The (001) face of cobalt aluminum silicide Co$_{5}$AlSi$_{2}$ (Pbam, No. 55) was studied in r2SCAN, where its surface energy equals 2.2 J/m².
The (10-1) face of LaTh$_{2}$Sb$_{3}$Te (Cc, No. 9) was studied in r2SCAN+rVV10 (remark: may be polar), where its surface energy equals 1.0 J/m².
The (100) face of YSiO$_{2}$N (Pnma, No. 62) was studied in r2SCAN, where its surface energy equals 1.2 J/m².
Within r2SCAN, the (011) face of SbO$_{2}$ (C2, No. 5) (remark: perhaps lowered by a distortion) is found to have a surface energy of 0.6 J/m².